Calculations on the (010) surface of Pd2PtGe2 [Cmc21] (6.8 Å film) with HSE06 yield a calculated electronic band gap of 0.0 eV. With r2SCAN+D3(BJ)+SOC, we obtain for the (100) LaRhGa surface [No. 129] (6.4 Å thin film) a calculated electronic band gap of 0.0 eV. Calculations on the (110) B2 VRu surface [No. 221] (12.6 Å thin film) with r2SCAN+SOC yield a calculated electronic band gap of 0.0 eV. Experiment gives bulk VRu (CsCl type, Pm-3m) a band gap of 0 eV (a metal, no gap). With HSE06, we obtain for the (11-20) Ca2LaBiO6 surface [No. 148] (12.0 Å thin film) a calculated electronic band gap of 3.3 eV. With HSE12s, we obtain for the (110) surface of Ag4Al3 [C2/m] (8.3 Å film) a calculated electronic band gap of 0.0 eV. With r2SCANh, we obtain for Hg2Zn5Cd3S2Te8 [No. 1] a calculated electronic band gap of 1.6 eV. Calculations on a sheet of GeTe [R-3m] (1 layer) with r2SCAN+SOC yield a calculated electronic band gap of 0.6 eV. As measured, bulk GeTe (amorphous) has an optical gap of 0.7 eV (amorphous). Calculations on the (11-20) HfNbCN surface [No. 156] (7.8 Å thin film) with r2SCAN yield a calculated electronic band gap of 0.0 eV. Calculations on Na8Mo2N4SO3 [P1] with HSE06 yield a calculated electronic band gap of 3.4 eV. With optPBE-vdW, we obtain for the (001) Rb2PdH2 surface [No. 139] (12.7 Å thin film) a calculated electronic band gap of 0.7 eV. Calculations on the (001) NaCdAs surface [No. 62] (8.0 Å thin film) with HSE06 yield a calculated electronic band gap of 0.7 eV. Calculations on the (100) surface of Pt4Cu3Al [C2/m] (9.9 Å film) with r2SCAN+SOC yield a calculated electronic band gap of 0.0 eV. With HSE06, we obtain for Ti3B3N [No. 63] a calculated electronic band gap of 0.0 eV. Calculations on Cd2Zn4STe2Se3 [Cm] with HSE06 yield a calculated electronic band gap of 1.8 eV. With r2SCAN, we obtain for Ni2Se3 [No. 148] a calculated electronic band gap of 0.0 eV. With HSE06, we obtain for Ta3Ni [Pm-3n] a calculated electronic band gap of 0.0 eV.